Pb2UCoO6 (space group Fm-3m)
functional: HSE06 hybrid DFT
remark: doubtful: it includes the strain energy of another functional's geometry
heat of formation: -1.82 eV per atom

HfTaS2Se2 (space group Cm)
functional: r2SCAN+SOC
remark: doubtful: it includes the strain energy of another functional's geometry
heat of formation: -1.34 eV per atom

Ni6In2C (space group Fm-3m)
functional: r2SCAN+rVV10
heat of formation: -0.13 eV per atom

Ag4TiTe4 (space group I-42m)
functional: r2SCAN meta-GGA
heat of formation: -0.33 eV per atom

Nb4InC2Bi (space group P-6m2)
functional: DFT-LDA
remark: doubtful: it includes the strain energy of another functional's geometry
heat of formation: -0.40 eV per atom

ScAgTiSeS3 (space group C2/m)
functional: PET-OMAD-S (machine-learned potential)
heat of formation: -1.25 eV per atom

Ta2CoNi5Al4 (space group I4/mmm)
functional: MACE-MPA-0 (machine-learned potential)
heat of formation: -0.50 eV per atom

ordered Sn0.5Ge0.5S (space group P21/c)
functional: r2SCAN+rVV10
heat of formation: -0.44 eV per atom

B8As3P5 (space group Cm)
functional: DFT (PBEsol)
heat of formation: -0.27 eV per atom

Sc3CuZn3Si2 (space group P-62m)
functional: r2SCAN-L
heat of formation: -0.57 eV per atom

RuAl12 (space group Im-3)
functional: OFR2
remark: doubtful: it includes the strain energy of another functional's geometry
heat of formation: -0.18 eV per atom

Ca2ZrO4 (space group Pbam)
functional: DFT-LDA
remark: doubtful: it includes the strain energy of another functional's geometry
heat of formation: -3.65 eV per atom